DFT results

| formula | symmetry | case | observed | method | remark | result |
|---|---|---|---|---|---|---|
| La$_{4}$Cs$_{4}$SeS$_{3}$Te$_{4}$ | R3m, #160 | - | - | GGA-PBEsol | - | directionally averaged hole effective mass (harmonic mean) 0.575 m_e; polycrystalline shear modulus in the Voigt-Reuss-Hill approximation 17.28 GPa; polycrystalline Young's modulus (Hill) 43.92 GPa; single-crystal elastic constant C11 56.83 GPa; single-crystal elastic constant C12 18.49 GPa; single-crystal elastic constant C13 20.59 GPa |
| CaPtGe | P2$_{1}$/c, #14 | (001) surface plane, 10.5 Å thick film | - | r²SCAN | - | DOS within ~0.2 eV of E$_{F}$ 0.527 states/eV per atom |
| LaIrGe | P2$_{1}$3, #198 | (001) surface plane, 9.7 Å thick film | bulk LaIrGe (tI12 (LaPtSi), I41md): band gap 0 eV (a metal, no gap) | HSE | - | calculated energy gap 0.00 eV |
| La7Bi3N2 | I4/mmm | neutral Bi vacancy (12-fold site), 24-atom cell | - | HISS | - | DOS within ~0.4 eV of E$_{F}$ 0.686 states/eV per atom |
| Sr2Au3Ga | Pmm2 | - | - | PET-OMAD-S (machine-learned potential) | - | K$_{0}$ 54 GPa |
| Hg$_{5}$ZnSeTe$_{5}$ | P1, #1 | - | - | r²SCAN-L | - | calculated ε(lowest unoccupied) − ε(highest occupied) 0.000 eV |
| FeRh$_{2}$In | Fm$\bar{3}$m, #225 | Cu$_\text{Rh}$ center, on 1 of 16 sublattice sites | - | r²SCAN+rVV10 | - | DOS within ~0.4 eV of E$_{F}$ 0.726 states/eV per atom; near-E$_{F}$ spin polarization -51.37 %; net magnetic moment of the simulation cell (spin only) 36.7 Bohr magnetons; highest spin moment of any atom 3.512 Bohr magnetons |
| Mg$_{4}$GaSn | P4/mmm, #123 | (101) surface plane, 15.2 Å thick film | - | HISS | doubtful | DOS within ~0.2 eV of E$_{F}$ 0.301 states/eV per atom |
| GaAlSe$_{3}$ | Cc, #9 | - | - | r²SCAN | - | enthalpy of formation -0.85 eV atom⁻¹ |
| CaPtAl | - | slab cut parallel to the (10$\bar{1}$0) plane, roughly 12 angstroms thick, using the ordered phase's crystallographic axes | - | GGA-PBEsol | - | work function Φ 2.68 eV |
| beta-WB | Cmcm, #63 | Mo$_\text{W}$ center, on 1 of 14 sublattice sites | - | GGA-PBEsol | - | substitution energy -0.34 eV |
| SrRuFeO$_{6}$ | P312, #149 | - | - | GGA-PBEsol | doubtful | single-crystal elastic constant C44 40.73 GPa; highest spin moment of any atom 1.723 Bohr magnetons; Poisson's ratio (Voigt–Reuss–Hill average) 0.317; v$_{L}$ (polycrystal) 5.820 km s⁻¹; shear sound speed (polycrystalline) 3.012 km s⁻¹; elastic Debye temperature θ$_{D}$ 429.3 K |
| Hf$_{6}$FeCo$_{2}$N$_{6}$ | Fmmm, #69 | - | - | PET-OMat-S (machine-learned potential) | - | K$_{0}$ 239 GPa |
| CeNi2Si2 | I4/mmm | (100) surface, 8.0 Å film | - | GGA-PBEsol | - | net magnetic moment μ 0.09 μ_B/atom |
| Ag$_{3}$Al$_{5}$ | Cm, #8 | (010) surface plane, 7.3 Å thick film | - | PET-OMat-S (machine-learned potential) | - | surface energy 0.86 J/m2 |
| Fr$_{2}$VOF$_{5}$ | I4mm, #107 | (100) surface plane, 12.7 Å thick film | - | HSE | - | electron affinity χ 3.99 eV |